HSE06-D3(BJ) on r2SCAN+rVV10 geometries gives one H2S molecule on free-standing graphene with a six-atom hole (one ring) whose 6 rim atoms are replaced by N (remark: r2SCAN+rVV10 missed its lab check on the few such cases measured; the molecule can also react with the sheet; partly strain, at r2SCAN+rVV10's lattice constant) a permeation transition-state energy relative to the gas phase of 1.03 eV. r2SCAN+rVV10 on r2SCAN geometries predicts that a single interstitial La atom in a-Al2O3 (in charge state +3, mean value across supercells) (remark: not checked against measurements; a learned potential made the glass; a lower path may be missing) has a migration barrier over 10 Å from the lowest-energy site of 5.25 eV. rev-vdW-DF2 gives the surface reaction SiHF2_ads → SiHF_ads + F_ads on single-crystal Ir(211) (remark: this method missed its lab check) a forward activation barrier from the adsorbed reactant of 0.94 eV. ωB97M-V//ωB97X-D3(BJ) gives dissociative electron ionisation of an isolated NbF5(PH3) molecule giving neutral NbF4(PH3), F⁺ and 2 outgoing electrons (remark: not checked against measurements) a thermochemical threshold E_th(0 K) of 22.66 eV. r2SCAN+rVV10 predicts that an F atom (in F4Mo; bonded to Mo; accepting an H bond from O; one of 4 alike) of the adsorbed product of the step O-H* + O-MoF5* → (O)2MoF4* + HF (earlier: MoF6 binds at O-H and loses F as HF) on α-Al2O3 (0001) (hydroxylated, bridging OH: 15.3 nm⁻²) (coverage = 0.73/nm2) (remark: the product may have lower forms) has a fluorine–molybdenum bond length of 1.94 Å, a hydrogen-bond distance to the H of the donor O–H group of 1.80 Å and a Δz above the uppermost heavy atom of the adsorbate-free surface of 2.1 Å. rev-vdW-DF2 predicts that the band of the scissor of SiH2 bonded to two Ge (one mode per cell) at the reacting site before the step Cl* + H* → HCl(g) (with both atoms from the first of two neighbouring top atoms that aren't dimerised (SiH-Cl and SiH-H); each site atom also has an outer H) on otherwise H-covered Ge(001)-2×1, with its top layer of Si (2.6 nm² surface cell) has a harmonic vibrational frequency of 872 cm⁻¹. r2SCAN+rVV10 gives acetone adsorbed on bare W(110) (adsorbed as the whole molecule, 0.88 per square nanometre) (remark: this method missed its lab check) an energy of adsorption, negative when adsorption is favorable of -2.24 eV. r2SCAN meta-GGA predicts that Cl segregated to the coincidence interface between Cu(111) and Al-terminated wurtzite AlN(0001) (1 solute per 0.72 nm², 13:9 surface unit cell match, twist angle 13.9°, AlN strain -2.2% and -2.2%) (remark: not checked against measurements; an idealized interface, with no sites tried inside the AlN; the conductor would break within itself first; includes a transfer of charge that parted faces wouldn't have) has a ΔE_seg^s, bulk Cu substitutional site → AlN fracture surface (negative if segregation is favored) of -5.34 eV. r2SCAN with semicore states predicts that an In atom (bonded to 5 O at 2.07 to 2.27 Å) in a-InZnO (In:Zn = 1:1) (pristine structure from quench run 1) (remark: such values missed their lab check, which had only other elements; a learned potential made the glass) has a ¹¹⁵In nuclear quadrupole coupling constant (C_Q) of 427 MHz. LAK on r2SCAN geometries gives a Ga atom (bonded to 4 O; 2.79 Å from the defect) at interstitial H (charge -1; as H on metal; nearest metals Ga at 1.6 Å, Ga at 2.4 Å, Ga at 2.7 Å, Ga at 2.8 Å and Zn at 3.4 Å) in amorphous In-Ga-Zn oxide (In:Ga:Zn = 1:2:1) (remark: such values missed their lab check; a learned potential made the glass; usually not the lowest form at this charge) a ⁷¹Ga C_Q of 24.4 MHz. CCSD(T)//ωB97X-D3(BJ) gives the gas-phase oxidative addition RhCl(CO) + CH3OH → RhH(CH3O)Cl(CO) (remark: the same calculation in ωB97M-V missed its lab check on transition metals' reaction enthalpies) an enthalpy change of the reaction at 298 K of -36.9 kJ/mol. r2SCAN meta-GGA predicts that missing oxygen atom in an amorphous InGaZnO4 network quenched at 270 K/ps (mean for O sites in In2Ga2 coordination) (remark: a learned potential made the glass; not checked against measurements) has a site energy relative to the O-site mean in charge state +2 of 0.06 eV.